DFT results

We ran SG4 on Hg3Se4Zn (space group R3m, rhombohedral) and found that its lowest Γ-point phonon frequency excluding acoustic modes (imaginary reported as negative) is 18.64 1/cm. We ran DFT (PBEsol) on HfO2 (space group Pmn21, orthorhombic) (+2.25% [100]/[010] shear strain) and found that its lowest Γ-point phonon frequency excluding acoustic modes (imaginary reported as negative) is 115.3 1/cm, its mean electronic dielectric constant ε_∞ is 5.112 and its polarization-averaged long-wavelength refractive index is 2.261. Measurements on unstrained HfO2 (phase not stated) find an electronic permittivity of 4 (refractive index squared) and a refractive index of 2.122 (at 589 nm). When Al3P4Sb (space group P3m1, trigonal) is calculated with PET-OMat-S (machine-learned potential), the lowest Γ-point phonon frequency excluding acoustic modes (imaginary reported as negative) is 26.33 1/cm. We ran HSE06 hybrid DFT on AlAsIn4P4 (space group Imm2, orthorhombic) (+3% biaxial strain in (010), no Poisson relaxation) and found that its lowest Γ-point phonon frequency excluding acoustic modes (imaginary reported as negative) is 54.02 1/cm. We ran r2SCAN meta-GGA on Sc6Bi2SbS3 (space group C2/m) (-1.6% uniaxial strain along [010]) and found that its lowest Γ-point phonon frequency excluding acoustic modes (imaginary reported as negative) is 75.31 1/cm. When CaIn2O6Sn (space group R3, rhombohedral) (at 6 GPa) is calculated with DFT (PBEsol), the lowest Γ-point phonon frequency excluding acoustic modes (imaginary reported as negative) is 134.6 1/cm. When MgO5Zn4 (space group I-4m2, tetragonal) is calculated with vdW-DF2, the lowest Γ-point phonon frequency excluding acoustic modes (imaginary reported as negative) is 90.89 1/cm. We ran DFT (PBEsol) on TiInSi (space group Cmcm) and found that its lowest Γ-point phonon frequency excluding acoustic modes (imaginary reported as negative) is 51.32 1/cm, its λ_e-ph is 0.392 and its mean free path of electrons at room temperature is 7.787 nm. When Al4As3In3P4 (space group R3m, rhombohedral) (at 2 GPa) is calculated with DFT (PBEsol), the lowest Γ-point phonon frequency excluding acoustic modes (imaginary reported as negative) is 31.42 1/cm. When Cu3Ru (space group Cmmm, orthorhombic) is calculated with r2SCAN meta-GGA, the lowest Γ-point phonon frequency excluding acoustic modes (imaginary reported as negative) is 76.92 1/cm, the λ_e-ph is 0.200 and the mean free path of electrons at room temperature is 20.12 nm. We ran DFT (PBEsol) on AuNi2Pt3 (space group P4/mmm, tetragonal) and found that its lowest Γ-point phonon frequency excluding acoustic modes (imaginary reported as negative) is 60.03 1/cm. We ran DFT (PBEsol) on Ag2Se2Sr (space group P-3m1, trigonal) and found that its lowest Γ-point phonon frequency excluding acoustic modes (imaginary reported as negative) is 49.73 1/cm. We ran DFT-LDA on AsIn4P2Sb (space group P3m1, trigonal) and found that its lowest Γ-point phonon frequency excluding acoustic modes (imaginary reported as negative) is 30.37 1/cm. We ran PET-OMAD-S (machine-learned potential) on In3Rh4Ti (space group P4/mmm, tetragonal) and found that its lowest Γ-point phonon frequency excluding acoustic modes (imaginary reported as negative) is 105.3 1/cm. When Sc2Se5Sn2 (space group P-3m1, trigonal) is calculated with rVV10, the lowest Γ-point phonon frequency excluding acoustic modes (imaginary reported as negative) is 35.99 1/cm. We ran MACE-MPA-0 (machine-learned potential) on AuCuMg2 (space group Fm-3m, cubic) and found that its lowest Γ-point phonon frequency excluding acoustic modes (imaginary reported as negative) is 81.67 1/cm. When KVOBr3Cl (space group P1) (+0.75% biaxial strain in the (001) plane) is calculated with DFT (PBEsol), the lowest Γ-point phonon frequency excluding acoustic modes (imaginary reported as negative) is 52.47 1/cm. We ran r2SCAN meta-GGA on PdPtW (space group Cmcm, orthorhombic) ((100) plane strained biaxially by +3.6%) and found that its lowest Γ-point phonon frequency excluding acoustic modes (imaginary reported as negative) is 68.56 1/cm. We ran DFT (PBEsol) on Mg2Zn2Se3Te (space group Cm) and found that its lowest Γ-point phonon frequency excluding acoustic modes (imaginary reported as negative) is 47.43 1/cm. When BaO4Sr (space group Cmmm, orthorhombic) ((100) plane strained biaxially by -0.5%) is calculated with DFT (PBEsol), the lowest Γ-point phonon frequency excluding acoustic modes (imaginary reported as negative) is -136.4 1/cm, the mean electronic dielectric constant ε_∞ is 3.543 and the polarization-averaged long-wavelength refractive index is 1.882. When Ir7NiTa4 (space group C2/m, monoclinic) is calculated with HSE06 hybrid DFT, the lowest Γ-point phonon frequency excluding acoustic modes (imaginary reported as negative) is 59.18 1/cm. When InTaO4 (space group C2/m) (on the lattice of InVO4) is calculated with r2SCAN meta-GGA, the lowest Γ-point phonon frequency excluding acoustic modes (imaginary reported as negative) is -70.65 1/cm, the mean electronic dielectric constant ε_∞ is 3.554 and the polarization-averaged long-wavelength refractive index is 1.885. When AgO3Ta (space group R-3c, rhombohedral) is calculated with SevenNet-l3i5+D3(BJ) (machine-learned potential), the lowest Γ-point phonon frequency excluding acoustic modes (imaginary reported as negative) is 52.51 1/cm. We ran MACE-MPA-0 (machine-learned potential) on HfIr2Sc2 (space group P-3m1, trigonal) and found that its lowest Γ-point phonon frequency excluding acoustic modes (imaginary reported as negative) is 104.2 1/cm. We ran GFN1-xTB (tight binding) on CGe3Si2 (space group P3m1, trigonal) ((10-10) plane strained biaxially by -1%) and found that its lowest Γ-point phonon frequency excluding acoustic modes (imaginary reported as negative) is 54.73 1/cm. When GaN2Sc (space group P2/m, monoclinic) ((100) plane strained biaxially by -1.2%) is calculated with PET-OMAD-S (machine-learned potential), the lowest Γ-point phonon frequency excluding acoustic modes (imaginary reported as negative) is 110.5 1/cm. We ran r2SCAN meta-GGA on PdRu7 (space group Im-3m, cubic) (at the lattice parameters of Fe7Pd) and found that its lowest Γ-point phonon frequency excluding acoustic modes (imaginary reported as negative) is -299.3 1/cm. When Ag3H2F (space group I4/mmm) is calculated with DFT (PBEsol), the lowest Γ-point phonon frequency excluding acoustic modes (imaginary reported as negative) is -336.4 1/cm. We ran HSE06 hybrid DFT on LuO3Y (space group P21/m, monoclinic) and found that its lowest Γ-point phonon frequency excluding acoustic modes (imaginary reported as negative) is 105.8 1/cm. When Bi2GaIn (space group I-42d, tetragonal) is calculated with r2SCAN meta-GGA, the lowest Γ-point phonon frequency excluding acoustic modes (imaginary reported as negative) is 28.06 1/cm. We ran PET-MAD-S 1.6 (machine-learned potential) on Zr6WPt (space group I4/mmm) (-1.6% uniaxial strain along [110]) and found that its lowest Γ-point phonon frequency excluding acoustic modes (imaginary reported as negative) is 90.89 1/cm. When Ga3In3P4Sb2 (space group P3m1, trigonal) is calculated with DFT (PBEsol), the lowest Γ-point phonon frequency excluding acoustic modes (imaginary reported as negative) is 25.55 1/cm.